When the point defect Pb_Al in sapphire (Al2O3) (spin state with total moment 1 μB for defect charge 0 and 0 μB for defect charge -1) is calculated with HSE06 hybrid DFT (remark: such values missed their lab check), the relaxation energy (charge 0, from the geometry of charge -1) is 1.26 eV, the Huang Rhys factor (charge 0, from the geometry of charge -1) is 27, the effective phonon energy (charge 0, along the 0/-1 configuration coordinate) is 37 meV, the relaxation energy (charge -1, from the geometry of charge 0) is 1.35 eV, the Huang Rhys factor (charge -1, from the geometry of charge 0) is 30 and the effective phonon energy (charge -1, along the 0/-1 configuration coordinate) is 37 meV.